First-principles data

Crystal & Symmetry & System & Functional & Result \\
\hline
monoclinic InGaSnO$_5$ & P2/m & - & PBE & E$_f$ -1.7 eV atom⁻¹ \\
orthorhombic RbLaMnO$_3$ & Imm2 & under 2 GPa pressure & PBEsol & average DOS within approximately ±0.2 eV of the Fermi level 0.169 states/eV per atom; spin polarisation near the Fermi level -37.87 %; maximum atom-resolved spin moment 2.957 Bohr magnetons \\
hcp Cu & P63/mmc & - & EAM (force field) & wavenumber of the lowest-lying optical phonon at the Brillouin zone centre (negative if imaginary) 99.62 cm^-1 \\
monoclinic HfZr$_2$N$_3$ & C2/m & ordered, space group C2/m, 44% unlike pairs & PET-OMAD-S (machine-learned potential) & E$_f$ -2.0 eV atom⁻¹ \\
ordered In$_{0.25}$Ga$_{0.25}$Al$_{0.5}$Sb & #115 & - & PBE & cell volume per atom 32 Å³/atom \\
tetragonal Ga$_2$Al$_2$NSb$_3$ & P$\bar{4}$m2 & - & PBEsol & mass per unit volume 5.018 g/cm3; mean nearest-neighbour distance 2.449 Å; lattice constant a 4.053 Å; c lattice constant 11.54 Å; average nearest-neighbor distance at the 4-coordinate N site 2.186 Å \\
tetragonal LiCuIn$_2$Se$_4$ & I$\bar{4}$ & - & PBEsol & E$_f$ -0.6 eV atom⁻¹ \\
alpha-cobalt sulfate & - & +2.4% equibiaxial strain in (100), other strain components zero & PBE & total magnetic moment per atom 0.5 μB per atom \\
hexagonal CoCu & P$\bar{6}$m2 & - & WC & average DOS within approximately ±0.2 eV of the Fermi level 1.019 states/eV per atom; average Fermi velocity 3.171 10⁵ m/s; spin polarisation near the Fermi level -66.04 %; maximum atom-resolved spin moment 1.645 Bohr magnetons \\
cubic ordered AlSb$_{0.75}$P$_{0.25}$ & P$\bar{4}$3m & ε_[111] = +1%, uniaxial & PBEsol & lattice constant a 6.000 Å; mass per unit volume 3.877 g/cm3; mean nearest-neighbour distance 2.521 Å; smallest first-neighbour distance of aluminum 2.441 Å; maximum distance from Al to its first-shell neighbors 2.662 Å; avg. transverse strain ε$_T$ -0.220 % \\
hexagonal MoNbSe$_4$ & P$\bar{6}$m2 & under 8 GPa pressure & PBE+D3(BJ) & relative volume variation -10.20 % \\
hexagonal ordered W$_{0.5}$Mo$_{0.5}$Se$_2$ & P$\bar{6}$m2 & under biaxial strain of +1% in the (0001) plane & PBE+D3(BJ) & m$_h$* (harmonic average over directions) 0.824 mₑ; elastic strain energy 2.617 meV/atom; average in-plane stress (tensile positive) 2.184 GPa \\